## ScY2Li3Se6 (C2/m)
r²SCAN results
atomic volume: 22.4 Å^3/atom

## Ga3LaGe (Cmcm)
r²SCAN results
computed band gap Eg: 0.00 eV

## C5H10BrN3O (P-1)
r2SCAN+rVV10 results
average Bader charge of C: 0.43 e
average Bader charge of H: 0.38 e
average Bader charge of O: -1.22 e
average Bader charge of N: -1.32 e
average Bader charge of Br: -0.73 e

## nickel niobate (P321)
r2SCAN+U results
shortest Nb–O bond length: 1.86 Å
shortest Ni–O bond length: 2.02 Å

## SnInCu2La (P4/nmm)
r²SCAN results
Sn 5p PDOS at EF (states/eV/Sn atom): 0.37

## Y3Al2Si4 (C2/m)
r²SCAN results
computed band gap Eg: 0.00 eV

## TlK2AsF6 (P1)
r²SCAN results
atomic volume: 19.1 Å^3/atom

## lutetium scandate (Pnma)
r2SCAN shifted to the HSE06 gap results
absorption threshold for vertical transitions at α = 1 μm⁻¹: 6.56 eV
computed absorption onset energy minus bandgap: 0.15 eV
absorption threshold for vertical transitions at α = 10 μm⁻¹: 6.70 eV
optical absorption coefficient for vertical transitions at a wavelength of 589 nm: 0.00 per μm
maximum theoretical PV efficiency for a 0.5-micrometer-thick absorber (direct absorption only): 0.0 %

## PtNi7 (Fm-3m)
r²SCAN results
D(EF) with spin-orbit interaction: 1.10 per eV per atom
cohesive energy per atom with spin-orbit coupling (SOC): 4.67 eV atom⁻¹

## NpBeBa2Se5 (Cmc21)
r2SCAN+rVV10 results
number of electrons in occupied 5p states per Ba atom: 6.0
VBM-referenced center of mass of the occupied Ba 5p partial DOS: -12.15 eV
number of electrons in occupied 6d states per Np atom: 2.3
number of electrons in occupied 5f states per Np atom: 4.0
VBM-referenced center of mass of the occupied Np 5f partial DOS: -0.76 eV
number of electrons in occupied 4p states per Se atom: 4.8

## CsCl-type RuPu
r²SCAN results
bulk modulus B: 126 GPa

## C14H26AuF6N10Ni2O4P (P-1)
r2SCAN+rVV10 results
average Bader charge of H: 0.19 e
average Bader charge of F: -0.83 e

## Zr4CS5 (C2/m)
r²SCAN results
ε1 at 633 nm: 11
imaginary part of the dielectric constant at a wavelength of 633 nm: 14

## La3Rh3Si2 (Pnma)
r²SCAN results
electronic density of states at the Fermi level N(EF): 0.56 per eV per atom

## ScIn2 (Pnma)
r²SCAN results
atomic volume: 22.9 Å^3/atom

## Sn4Ir4Ca3 (I-43m)
r²SCAN results
number of electrons in occupied 5d states per Ir atom: 8.3
occupied Ir 5d band centre relative to EF: -2.73 eV
number of electrons in occupied 5s states per Sn atom: 1.5
occupied Sn 5s band centre relative to EF: -7.94 eV
number of electrons in occupied 5p states per Sn atom: 3.1
occupied Sn 5p band centre relative to EF: -3.14 eV

## Sn4Au3PdLa2 (P-4m2)
r²SCAN results
atomic volume: 24.1 Å^3/atom

## C2H20GaNO14S2 (P21)
r2SCAN+rVV10 results
number of electrons in occupied 3p states per S atom: 1.2
VBM-referenced center of mass of the occupied S 3p partial DOS: -5.77 eV

## Fe2VTa3 (P4/mmm)
r²SCAN results
number of electrons in occupied 5d states per Ta atom: 4.1
occupied Ta 5d band centre relative to EF: -2.56 eV
number of electrons in occupied 3d states per V atom: 3.9
occupied V 3d band centre relative to EF: -1.55 eV
number of electrons in occupied 3d states per Fe atom: 6.9
occupied Fe 3d band centre relative to EF: -2.21 eV

## In2Au7MnSb2 (I4/mmm)
r²SCAN results
ΔEf: -0.11 eV atom⁻¹

## MnFe3P4O16 (Pmn21)
r2SCAN+U results
Js: 0.042 T

## KHBr (C2/m)
r2SCAN+rVV10 shifted to the HSE06 gap results
zero-frequency electronic refractive index: 1.54
high-frequency relative permittivity: 2.38
real part of the complex refractive index at 589 nm: 1.56
optical birefringence (λ → ∞): 0.032
double refraction for 589 nm light: 0.034
Abbe no.: 39

## CuIr2Ti (P4/mmm)
r²SCAN results
C11: 380 GPa
C12: 188 GPa
C13: 217 GPa
C33: 335 GPa
C44: 145 GPa
C66: 159 GPa

## CaPd2Sn2 (P4/nmm), 119Sn Mössbauer spectrum
r²SCAN results
mean IS (vs. CaSnO3 or SnO2): 1.80 mm/s